Computed values

PBEsol+DMFT at 600 K with a fixed double counting predicts that TcMnOs6 (#187) (double counting: fixed, kelvin: 600) has a proportion of states on the magnetic ions at the poorer edge of the DMFT band gap, defined as 0 if the gap is absent or set by a broad band of 0.00 %.
PBEsol+DMFT at 600 K with a fixed double counting predicts that Zr4V3CrAs4 (#47) (double counting: fixed, bands: pbesol, kelvin: 600) has a proportion of states on the magnetic ions at the poorer edge of the DMFT band gap, defined as 0 if the gap is absent or set by a broad band of 0.00 %.